formula & symmetry & case & functional & vacancy-induced Δμ$_{tot}$ [Bohr magnetons] \\
\hline
spinel magnesium orthogermanate & - & neutral oxygen-site vacancy (V$_\text{O}$) & r²SCAN & 0.00 \\
tetragonal MgZn$_3$Te$_4$ & P$\bar{4}$m2, no. 115 & neutral tellurium-site vacancy (V$_\text{Te}$) & r2SCAN+rVV10 & 0.00 \\
Li2CdSiO4 & Pnma & neutral O vacancy & r²SCAN & 0.00 \\
BaAu2Bi2 & P21/m & neutral Bi vacancy & r2SCAN+rVV10 & 0.00 \\
GaRuO4 & P21/c & neutral O vacancy & r²SCAN & 1.24 \\
MgAl2O4 spinel & Fd-3m & neutral O vacancy & r²SCAN & 0.00 \\
chalcopyrite CGSe & I$\bar{4}$2d, no. 122 & neutral copper-site vacancy (V$_\text{Cu}$) & r2SCAN+rVV10 & 0.00 \\
monoclinic KCr$_3$S$_5$ & C2/m, no. 12 & neutral chromium-site vacancy (V$_\text{Cr}$) & r²SCAN & 3.99 \\
CaLaCoNbO6 & Pc & neutral O vacancy & r2SCAN+U & 0.00 \\
orthorhombic Al$_2$VO$_4$ & Imma, no. 74 & neutral vanadium-site vacancy (v$_\text{V}$) & r2SCAN+U & 1 \\
CdZn7S8 & F-43m & neutral Zn vacancy & r²SCAN & 1.5 \\
tetragonal Ba$_2$HfO$_4$ & I4/mmm, no. 139 & neutral hafnium-site vacancy (V$_\text{Hf}$) & r²SCAN & 0.00 \\
tetragonal Cu$_3$PTe$_4$ & I$\bar{4}$2m, no. 121 & neutral copper-site vacancy (V$_\text{Cu}$) & r2SCAN+rVV10 & 0.00 \\
tetragonal CaSc$_5$Pd$_6$ & P4/mmm, no. 123 & neutral scandium-site vacancy (V$_\text{Sc}$) & r²SCAN & 0.00 \\
CdAl3Sb3Te & R3m & neutral Cd vacancy & r2SCAN+rVV10 & 0.89 \\
rhombohedral Hf$_4$NbC$_5$ & R$\bar{3}$m, no. 166 & neutral carbon-site vacancy (V$_\text{C}$) & r²SCAN & 0.00 \\